Task: estimate the DFT-HSE06 result for a near-interface O vacancy with incorporated F in the Si4O5N2/Si(001) stack (0.6 Å into the Si from interface 2) (remark: one site in one model).
Answer: M_tot (spin) for charge state +1 0.00 μ_B, shortest bond length of the F atom, to Si, charge state +1 1.598 Å and intrinsic atomic orbital charge, F atom, q = +1 -0.53 e